First-principles data

At the DFT (r2SCAN) level, an In atom (bonded to 5 O at 2.05 to 2.18 Å) in a-In-Zn-O (cation ratio In:Zn = 5:1) (defect-free, quenched sample 5) (remark: such values missed their lab check, which had only other elements; a learned potential made the glass) shows a C_Q(¹¹⁵In) of 194 MHz and a quadrupole asymmetry parameter η of 0.03.
At the BEEF-vdW on rev-vdW-DF2 geometries level, an ordered monolayer of the alcohol C10H5F17O (R-OH → RO* + ½ H2, R = 1H,1H,2H,2H-perfluorodecyl) on bare Rh(111) substrate (2.3 molecules per nm², 1 per cell) (remark: not checked against measurements) shows an average reaction energy per adsorbate (uncoated surface and gas as reference, negative = favourable) of -0.67 eV and a bare-substrate work function of 5.36 eV.
According to rev-vdW-DF2, the reaction MoH2Cp2* → MoH2(Cp)* + (Cp)* on Mo/Si-terminated tetragonal MoSi2(110) has a Mo-C bond length in the transition state (breaking bond) of 2.99 Å, a magnitude of the TS imaginary frequency with the slab atoms held fixed of 31 1/cm, a net charge on the adsorbate at the saddle point (Bader partitioning) of -0.59 e and an E$_{ZPE}$(TS) − E$_{ZPE}$(IS) of -0.02 eV.
According to hybrid DFT (HSE06), wurtzite-type ZnS with magnesium substituted on 25% of the cation sites (stress-free, one quasi-random Zn36Mg12S48 cell) (remark: not checked against measurements) has a longitudinal acoustic velocity along c (open circuit) of 6.01 km s⁻¹.
According to harmonic transition-state theory on RPBE//rev-vdW-DF2, the reaction Ir(C2H4)2(Cp)* + O* → Ir(cyclo[CCHCHCHCH])(C2H4)2* + OH* on Ir(111) (remark: an adsorbate's ring lies on the surface, and has nearly left its metal; a lower path, on which other bonds change too, may exist) has a log10 of the reverse rate constant in s⁻¹ at 300 °C, per site at unit coverages of -3.7.
According to r2SCAN with half a core hole, an O atom (neighbours Zn at 1.98 Å (which has 4 O), In at 2.15 Å (5 O), In at 2.16 Å (5 O), Zn at 2.20 Å (5 O)) in a-In-Zn-O (cation ratio In:Zn = 1:1) (defect-free, quenched sample 6, 1 eV broadening, energy scale calibrated to ZnO's measured peak) (remark: not checked against measurements; a learned potential made the glass) has an O K-edge absorption cross section at the 1st of 3 peaks of 0.66 Mb, an O K-edge absorption cross section at the 2nd of 3 peaks of 1.15 Mb and a peak absorption cross section σ$_{peak}$ at the oxygen K edge (3rd peak out of 3) of 0.37 Mb.
At the r2SCAN-D4//ωB97X-D3(BJ) level, the homogeneous gas reaction Ta(CH$_{3}$)$_{3}$Cl$_{2}$ + NH$_{2}$ → Ta(CH$_{2}$)(CH$_{3}$)$_{2}$Cl$_{2}$ + NH$_{3}$ (abstraction route) (remark: the same calculation in ωB97M-V missed its lab check on transition metals' reaction enthalpies) shows a ΔH$_{rxn}$ at 298 K of -42.8 kJ mol⁻¹.
At the r2SCAN ΔSCF level, an O atom (of a hydroxyl; neighbours Ga at 1.89 Å (which has 4 O), Zn at 2.07 Å (4 O); H at 0.968 Å; 0.97 Å from the defect) at interstitial H (charge -1; as a hydroxyl; nearest metals Ga at 2.4 Å, Zn at 2.6 Å, Zn at 2.7 Å, Zn at 3.1 Å and Ga at 3.2 Å) in a-Ga-Zn-O (cation ratio Ga:Zn = 2:1) (remark: a learned potential made the glass; metals trap two of the electrons; without the cell's charged background, about 0.2 eV higher per unit of positive charge) shows a ΔE$_{B}$(O 1s) with respect to the pristine-film O average of 1.33 eV.
At the DD-RSH-CAM level, substitutional tellurium on the carbon site in B$_{4}$C (#8) (on the 2a site with 6 B neighbours at a mean 1.74 Å) shows a d$_{NN}$(Te–B) at q = +2 of 1.97 Å, a displacement of Te from the lattice site in charge state +2 of 0.27 Å, a d$_{NN}$(Te–B) at q = 0 of 2.01 Å, a displacement of Te from the lattice site in charge state 0 of 0.37 Å, a d$_{NN}$(Te–B) at q = -2 of 2.07 Å and a displacement of Te from the lattice site in charge state -2 of 0.99 Å.
According to HSE06 ΔSCF on r2SCAN+rVV10 geometries, a C atom (in C8H21N3Ta; bonded to 2 H, N and C; one of 2 alike) of the adsorbed product of the step N-Ta(NtBu)(NEt2)2* + NH3 → N-Ta(NtBu)(NH2)(NEt2)* + HNEt2 (earlier: Ta(NtBu)(NEt2)3 binds at N-H and loses NEt2 as HNEt2) on Si$_{3}$N$_{4}$(0001) (β phase, NH$_{2}$: 6.0 nm⁻², NH: 6.0 nm⁻²) (coverage 0.67 per nm²) (remark: its lab check passed, but had no case like this; the product may have lower forms) has a BE(C 1s) relative to E$_{vac}$ of the surface prior to adsorption (single-line experimental calibration) of 290.13 eV.
According to rev-vdW-DF2, an ordered monolayer of the thiol C4H10S (R-SH → RS* + H*, R = butyl, H* on a surface anion) on uncovered (110) surface of GeO$_{2}$ with the rutile structure (4.2 molecules per nm², 3 per cell) (remark: this kind of calculation missed its lab check; sensitive to the slab's thickness; such tilts were far too large; not every molecule is bonded to the surface; protons moved, so the layer isn't quite the equation's product) has a mean chain tilt from the substrate normal of 36 °.
At the rev-vdW-DF2 level, the band of the symmetric C-H stretch of CH3 bonded to Si (3 modes per cell) at the reacting site after the step SiMe3(NMe2) → SiMe3* + NMe2* on Mo(110) covered by half a monolayer of O in 3-fold hollow sites with (2×1) periodicity (1.1 nm² cell) (remark: such values missed their lab check in r2SCAN+rVV10; the product may have lower forms) shows an intensity-weighted band centre (harmonic) of 2930 1/cm.
According to DFT (r2SCAN), Si on Hf's site next to interstitial H in HfSiO4 (I41/amd) (charge +1, atom: Si with 5 O at 1.69 to 1.96 Å and 1 Si at 2.53 Å, part of the defect) has a ground-state Bader charge of Si of 3.20 e and a Bader charge difference Δq of Si (defective minus pristine crystal) of 0.01 e.
According to LAK on r2SCAN geometries, Y-substituted InGaZnO$_{4}$ (R3m, 11.1% of the Ga sublattice, 1.4×10²¹ cm⁻³) (crystal with Ga and Zn in separate layers, periodic array of neutral dopants, at the undoped r2SCAN lattice, no spin-orbit coupling) (remark: the same calculation in HSE06 missed its lab check) has a calculated energy gap change due to doping, between the band edges of host character of 0.113 eV.
At the DFT (r2SCAN) level, the (1 0 0) face of BeSe (#216) (18.1 Å slab, relaxed in the 1×1 cell, cut between atomic planes 1.29 Å apart, with Se outermost on one side and Be on the other) (remark: may depend on the slab's thickness; on a k-mesh that may miss the band edges) shows a calculated slab band gap including surface states of 0.00 eV.
According to HSE06 on r2SCAN geometries, an O atom (bonded to 3 Ga and 1 Zn; 3.72 Å from the defect) at interstitial H (charge +1; as a hydroxyl; nearest metals Ga at 2.4 Å, Zn at 2.4 Å, Zn at 2.5 Å, Zn at 2.9 Å and Zn at 3.0 Å) in a-Ga-Zn-O (cation ratio Ga:Zn = 1:2) (remark: such values missed their lab check; a learned potential made the glass; includes a lasting rearrangement of the glass; the sign means little, as η is near 1) has a nuclear quadrupole coupling constant C_Q of ¹⁷O of -3.28 MHz.